First-principles data

| compound | case | method | remark | result |
|---|---|---|---|---|
| SrTiO₃ in the cubic Pm-3m structure with 12.5% of the Ti atoms replaced by Sb (2.1×10²¹ cm⁻³) | periodic dopants in charge state q = 0, undoped lattice parameters from r2SCAN, w/o SOC | LAK on r²SCAN geometries | not checked against measurements; forms that distort the whole host were lower | shift of the valence band edge on doping (aligned at the host's cores) -0.205 eV; spectral weight kept by the valence band edge 99 %; share of the valence band edge on Sb 0.0 %; shift of the conduction band edge on doping (aligned at the host's cores) 0.189 eV; spectral weight kept by the conduction band edge 73 %; share of the conduction band edge on Sb 0.1 % |
| F-43m GaAs containing 6.9×10²⁰ cm⁻³ of Sn_As defects (3.12% of As sites) | periodic dopants in charge state q = 0, undoped lattice parameters from r2SCAN, w/o SOC | TASK on r²SCAN geometries | not checked against measurements | shift of the valence band edge on doping (aligned at the host's cores) 0.252 eV; spectral weight kept by the valence band edge 80 %; share of the valence band edge on Sn 13 %; shift of the conduction band edge on doping (aligned at the host's cores) 0.054 eV; spectral weight kept by the conduction band edge 89 %; share of the conduction band edge on Sn 0.3 % |
| BAs (F-43m) at 6.25% Ge occupancy of the B site (2.3×10²¹ Ge atoms per cm³) | periodic dopants in charge state q = 0, undoped lattice parameters from r2SCAN, w/o SOC | LAK on r²SCAN geometries | not checked against measurements | shift of the valence band edge on doping (aligned at the host's cores) -0.052 eV; spectral weight kept by the valence band edge 98 %; share of the valence band edge on Ge 4.2 %; shift of the conduction band edge on doping (aligned at the host's cores) -0.217 eV; spectral weight kept by the conduction band edge 94 %; share of the conduction band edge on Ge 9.1 % |
| F-43m InAs containing 5.6×10²⁰ cm⁻³ of Sc_In defects (3.12% of In sites) | periodic dopant array, charge state q = 0, cell fixed to the undoped r2SCAN+rVV10 lattice, no SOC | DFT-r2SCAN | not checked against measurements | shift of the valence band edge on doping (aligned at the host's cores) -0.073 eV; spectral weight kept by the valence band edge 95 %; share of the valence band edge on Sc 3.1 %; shift of the conduction band edge on doping (aligned at the host's cores) 0.098 eV; spectral weight kept by the conduction band edge 95 %; share of the conduction band edge on Sc 0.5 % |
| HfS2 (P-3m1) with Re on 11.1% of the Hf sites (1.7×10²¹ cm⁻³) | bulk layered crystal, periodic array of neutral dopants, at the undoped r2SCAN+rVV10 lattice, no spin-orbit coupling | HSE06 on r²SCAN+rVV10 geometries | not checked against measurements | shift of the valence band edge on doping (aligned at the host's cores) 0.001 eV; spectral weight kept by the valence band edge 99 %; share of the valence band edge on Re 0.3 %; spin splitting of the valence band edge (minority minus majority) 0.045 eV; shift of the conduction band edge on doping (aligned at the host's cores) 0.002 eV; spectral weight kept by the conduction band edge 76 % |
| tungsten-doped α-Ga₂O₃ (R-3c), 6.25% Ga-site substitution, 2.6×10²¹ cm⁻³ | periodic dopants in charge state q = 0, undoped lattice parameters from r2SCAN, w/o SOC | LAK on r²SCAN geometries | not checked against measurements | shift of the valence band edge on doping (aligned at the host's cores) -0.084 eV; spectral weight kept by the valence band edge 94 %; share of the valence band edge on W 0.3 %; spin splitting of the valence band edge (minority minus majority) 0.025 eV; shift of the conduction band edge on doping (aligned at the host's cores) 0.173 eV; spectral weight kept by the conduction band edge 94 % |
| F-43m GaP containing 7.7×10²⁰ cm⁻³ of O_P defects (3.12% of P sites) | periodic dopants in charge state q = 0, undoped lattice parameters from r2SCAN, w/o SOC | TASK on r²SCAN geometries | not checked against measurements | shift of the valence band edge on doping (aligned at the host's cores) -0.076 eV; spectral weight kept by the valence band edge 94 %; share of the valence band edge on O 1.0 %; spin splitting of the valence band edge (minority minus majority) 0.010 eV; shift of the conduction band edge on doping (aligned at the host's cores) 0.047 eV; spectral weight kept by the conduction band edge 90 % |
| Zr-doped In₂O₃ (Ia-3, 4.8×10²⁰ cm⁻³, 1.56% of In sites substituted) | neutral dopant in a periodic supercell, site coordinated by 6 O, undoped r2SCAN lattice parameters, site symmetry 2, without SOC | TASK on r²SCAN geometries | not checked against measurements; another form is close in energy, and other methods may prefer it | shift of the valence band edge on doping (aligned at the host's cores) -0.025 eV; spectral weight kept by the valence band edge 96 %; share of the valence band edge on Zr 0.0 %; shift of the conduction band edge on doping (aligned at the host's cores) 0.005 eV; spectral weight kept by the conduction band edge 99 %; share of the conduction band edge on Zr 0.2 % |
| F-43m GaP containing 7.7×10²⁰ cm⁻³ of Sc_Ga defects (3.12% of Ga sites) | periodic dopants in charge state q = 0, undoped lattice parameters from r2SCAN, w/o SOC | HSE06 on r²SCAN geometries | not checked against measurements | shift of the valence band edge on doping (aligned at the host's cores) -0.067 eV; spectral weight kept by the valence band edge 97 %; share of the valence band edge on Sc 2.9 %; shift of the conduction band edge on doping (aligned at the host's cores) -0.094 eV; spectral weight kept by the conduction band edge 85 %; share of the conduction band edge on Sc 18 % |
| In2O3 (Ia-3) with Ta on 1.56% of the In sites (4.8×10²⁰ cm⁻³) | periodic array of neutral dopants, site beside 6 O, at the undoped r2SCAN lattice, site symmetry 2, no spin-orbit coupling | TASK on r²SCAN geometries | not checked against measurements; another form is close in energy, and other methods may prefer it | shift of the valence band edge on doping (aligned at the host's cores) -0.036 eV; spectral weight kept by the valence band edge 92 %; share of the valence band edge on Ta 0.0 %; shift of the conduction band edge on doping (aligned at the host's cores) -0.047 eV; spectral weight kept by the conduction band edge 99 %; share of the conduction band edge on Ta 0.4 % |
| Zn₂SnO₄ (P₄₁₂₂) with 12.5% Ge substitution for Zn (3.1×10²¹ cm⁻³) | neutral dopant in a periodic supercell, site coordinated by 4 O, undoped r2SCAN lattice parameters, site symmetry 2, without SOC | LAK on r²SCAN geometries | not checked against measurements; another form is close in energy, and other methods may prefer it | shift of the valence band edge on doping (aligned at the host's cores) -0.028 eV; spectral weight kept by the valence band edge 92 %; share of the valence band edge on Ge 0.2 % |
| InGaZnO₄ (R3m) with [I_O] = 7.7×10²⁰ cm⁻³ (1.56% of all O sites) | layered crystal, Ga and Zn never sharing a layer, neutral dopant supercell, site bonded to 1 Ga and 3 Zn, cell not relaxed after doping (undoped r2SCAN lattice), no spin-orbit | TASK on r²SCAN geometries | not checked against measurements | shift of the valence band edge on doping (aligned at the host's cores) -0.033 eV; spectral weight kept by the valence band edge 70 %; share of the valence band edge on I 12 %; shift of the conduction band edge on doping (aligned at the host's cores) -0.045 eV; spectral weight kept by the conduction band edge 97 %; share of the conduction band edge on I 0.7 % |